Formula	Space group	Case	Method	Shortest carbon-iridium distance [Å]
Ir (iridium)	Fm-3m	interstitial C paired with Al substituting for Ir, 108-site supercell, 4.33 Å apart, sharing 1 host neighbour, C beside 6 Ir	r2SCAN meta-GGA	2.03